DFT results

Within r2SCAN molecular dynamics, the recoil ejection of SiF from the surface of F/SiO$_{2}$(101) (α-cristobalite, F coverage 4.9 nm⁻²) (single trajectory, recoil energy 24.24 eV, whole SiF group kicked along the outward surface normal, 3 Si–O bonds to the surface, group's Si atom 1.45 Å below the topmost atom, 1.63 nm² cell, 0 K) is found to have a ΔE$_{pot}$ at 61 fs of 18.72 eV, a ΔE$_{pot}$ at 74.42 fs of 18.51 eV and a ΔE$_{pot}$ at 89.19 fs of 18.62 eV.
Within r2SCAN molecular dynamics, the recoil ejection of O from the surface of rearranged form of bare monoclinic HfO2(001) (10.43 eV primary knock-on atom O in the topmost position, 2 O–Hf bonds to the slab, directed along the normal toward vacuum, 1.06 nm² cell, 0 K, one simulation) is found to have a ΔE$_{pot}$ at 68.89 fs of 9.57 eV.
Within r2SCAN molecular dynamics, one impact of a neutral 6.8 eV Xe atom on bare Pt(111) (incident at 45° from the normal, on a line that passes 0.97 Å from Pt at the top and 1.34 Å from Pt at the top, slab at 0 K, depths below the host's highest atom, negative above it) (remark: one trajectory, not a mean) is found to have a ΔE$_{pot}$ at 1.3 fs of -0.07 eV, a ΔE$_{pot}$ at 24 fs of -0.11 eV, a ΔE$_{pot}$ at 44.4 fs of -0.13 eV, a ΔE$_{pot}$ at 64.8 fs of -0.02 eV, a ΔE$_{pot}$ at 85.7 fs of 0.59 eV and a ΔE$_{pot}$ at 108.2 fs of 1.74 eV.
The recoil ejection of SiH from the surface of clean Si(100)-p(2×2) buckled-dimer surface after addition of 5.1 H atoms per nm² (T = 0 K, supercell area 1.18 nm², one trajectory following a 9.696 eV outward normal recoil of the whole SiH species, with its Si atom 1.39 Å deeper than the topmost atom and 3 Si–Si bonds to the surface) was studied in r2SCAN molecular dynamics, where its ΔE$_{pot}$ at 6.84 fs equals 1.06 eV, its ΔE$_{pot}$ at 14.16 fs equals 3.13 eV, its ΔE$_{pot}$ at 22.79 fs equals 5.09 eV, its ΔE$_{pot}$ at 32.39 fs equals 6.10 eV, its ΔE$_{pot}$ at 44.21 fs equals 6.17 eV and its ΔE$_{pot}$ at 58.69 fs equals 6.64 eV.
Within r2SCAN molecular dynamics, one impact of a neutral 25 eV Cl atom on clean (110) surface of tungsten (0° off normal, aimed 0.1 Å from the uppermost W, initial line of flight 0.10 Å from top W and 1.48 Å from W at depth 2.1 Å, T$_{sub}$ = 0 K, depth w.r.t. the uppermost host atom (+ below, − above)) (remark: one trajectory, not a mean) is found to have a ΔE$_{pot}$ at 34.3 fs of -1.24 eV, a ΔE$_{pot}$ at 41.3 fs of 1.93 eV, a ΔE$_{pot}$ at 83.8 fs of 7.70 eV and a ΔE$_{pot}$ at 293.8 fs of 5.97 eV.
Within r2SCAN molecular dynamics, the recoil ejection of O from the surface of bare wurtzite ZnO(10-10) (7.07 eV primary knock-on atom O in the topmost position, 3 O–Zn bonds to the slab, directed along the normal toward vacuum, 1.34 nm² cell, 0 K, one simulation) is found to have a ΔE$_{pot}$ at 82.11 fs of 6.04 eV.
Within r2SCAN molecular dynamics, the recoil ejection of NH4 from the surface of β-Si3N4(0001) with 6.0 NH2 and 6.0 NH per nm², then modified (added HCl: 2.7 per nm²) (kick along the outward normal to the group NH4 as a whole, which has no covalent bonds to the surface and whose N lies 1.01 Å below the highest atom, 1.50 nm² cell at 0 K, one trajectory after a recoil of 5.961 eV) is found to have a ΔE$_{pot}$ at 6.75 fs of 0.26 eV, a ΔE$_{pot}$ at 13.7 fs of 0.86 eV, a ΔE$_{pot}$ at 20.83 fs of 1.47 eV, a ΔE$_{pot}$ at 28.29 fs of 2.00 eV and a ΔE$_{pot}$ at 35.23 fs of 2.41 eV.
The recoil ejection of Cl from the surface of Si0.5Ge0.5(100)-(2×1), with one H on each dimer atom, then modified (H replaced by Cl: 6.5 per nm²) (one trajectory with 4.014 eV imparted along the outward normal to the topmost atom, Cl, held to the surface by 1 Cl-Ge bond, 1.22 nm² surface cell at 0 K) was studied in r2SCAN molecular dynamics, where its ΔE$_{pot}$ at 13.19 fs equals 0.99 eV, its ΔE$_{pot}$ at 25.17 fs equals 1.86 eV, its ΔE$_{pot}$ at 43.24 fs equals 2.66 eV, its ΔE$_{pot}$ at 66.26 fs equals 3.14 eV and its ΔE$_{pot}$ at 94.08 fs equals 3.39 eV.
One impact of a neutral 5 eV H atom on clean (110) surface of molybdenum (normal incidence, impact parameters 0.87 Å to top-layer Mo and 0.84 Å to Mo at depth 2.1 Å, slab at 0 K, depth measured from the topmost host atom, positive inward) was studied in r2SCAN molecular dynamics (remark: the total energy wasn't well conserved; one trajectory, not a mean; leaves out the loss to the electrons, which may be larger), where its ΔE$_{pot}$ at 0.3 fs equals -0.73 eV, its ΔE$_{pot}$ at 2.1 fs equals -1.85 eV, its ΔE$_{pot}$ at 3.8 fs equals -2.40 eV, its ΔE$_{pot}$ at 5.6 fs equals 0.77 eV, its ΔE$_{pot}$ at 5.9 fs equals 1.12 eV and its ΔE$_{pot}$ at 7.7 fs equals -1.84 eV.
One impact of a neutral 25 eV Ar atom on clean (111) surface of copper (incident at 90° to the surface plane, undeflected path 0.71 Å from one Cu and 1.90 Å from a second, both in the topmost layer, target temperature 0 K, depth increasing inward from the highest host atom) was studied in r2SCAN molecular dynamics (remark: one trajectory, not a mean), where its ΔE$_{pot}$ at 38 fs equals 7.18 eV, its ΔE$_{pot}$ at 52.6 fs equals 9.96 eV, its ΔE$_{pot}$ at 67.2 fs equals 8.82 eV, its ΔE$_{pot}$ at 80.5 fs equals 11.22 eV, its ΔE$_{pot}$ at 106.3 fs equals 12.59 eV and its ΔE$_{pot}$ at 119.2 fs equals 12.82 eV.
Within r2SCAN molecular dynamics, one impact of a neutral 14 eV Ar atom on graphite(0001) (incident at 45° from the normal, on a line that passes 2.00 Å from C at the top and 1.01 Å from C at the top, slab at 0 K, depths below the host's highest atom, negative above it) (remark: one trajectory, not a mean) is found to have a ΔE$_{pot}$ at 145.6 fs of 2.67 eV.
The recoil ejection of TiO from the surface of initially bare TiN(100), then modified (N replaced by O: 1.4 per nm²) (kick along the outward normal to the group TiO as a whole with ligands that it shared with its neighbours, which has 4 Ti-N and 4 O-Ti bonds to the surface and whose Ti lies 0.20 Å below the highest atom, 0.71 nm² cell at 0 K, one trajectory after a recoil of 11.17 eV) was studied in r2SCAN molecular dynamics, where its ΔE$_{pot}$ at 9.22 fs equals 1.31 eV, its ΔE$_{pot}$ at 19.4 fs equals 3.06 eV, its ΔE$_{pot}$ at 30.78 fs equals 5.07 eV, its ΔE$_{pot}$ at 44.48 fs equals 6.49 eV, its ΔE$_{pot}$ at 60.38 fs equals 7.82 eV and its ΔE$_{pot}$ at 82.83 fs equals 8.75 eV.